First-principles data

Within CHGNet 0.3.0 (machine-learned potential), the (11-20) surface of ilmenite-type LiAsO3 [R-3] (7.2 Å film) is found to have a γ_surf of 0.64 J/m^2.
The (11-20) surface of GaAlN2 [R3m] (4.7 Å film) was studied in PBE+D4, where its electron affinity (EA) equals 3.91 eV.
A neutral vacant selenium site in Zn₂Mg₂S₃Se [No. 156] (32-atom cell, chemical potentials of the pure elements) was studied in optB88-vdW (remark: doubtful: it includes the strain energy of another functional's geometry), where its E_f equals 3.28 eV.
Within MACE-MPA-0 (machine-learned potential), PdCoGeSi [No. 4] is found to have a volume per atom of 13.5 Å³/atom.
Within PW91, AuLa (010) [No. 63] (d_slab = 22.7 Å) (remark: doubtful: it includes the strain energy of another functional's geometry) is found to have a γ_surf of 0.70 J/m^2.
Ti2NbVO8 [C222] was studied in WC, where its net spin moment equals 0.16 μB/atom.
Within PBE0@PBE, cubic barium chloride (111) [No. 225] (d_slab = 4.3 Å) is found to have a calculated direct band gap of 7.171 eV.
Mercury on the indium site (site 2 of 2) in Al₃In₂CuO₈ [No. 1] (1/4 substitution) was studied in HSE06+D3(BJ), where its total magnetic moment per cell equals 1.022 Bohr magnetons and its maximum spin magnetic moment on a single atom equals 0.458 Bohr magnetons.
A 2D form of TiZrHf₂S₈ [No. 10] (3 layers thick) was studied in r2SCAN+D3(BJ), where its me* equals 0.60 m_0.
Within DFT (PBE), ε-titanium hydride (101) (d_slab = 12.7 Å) is found to have a γ_surf of 1.28 J/m^2.
Within WC, a neutral oxygen interstitial in CV₂ [No. 164] (supercell of 27 atoms, under vanadium-rich conditions) (remark: doubtful: it includes the strain energy of another functional's geometry) is found to have an E_f of -3.31 eV.
A (110) slab of orthorhombic tridymite (silica) [No. 20] (d_slab = 13.1 Å) was studied in DFT (PBEsol), where its mean nearest-neighbour distance equals 1.589 Å, its slab thickness between the outermost nuclei equals 11.52 Å and its separation of the closest pair of atoms equals 1.533 Å.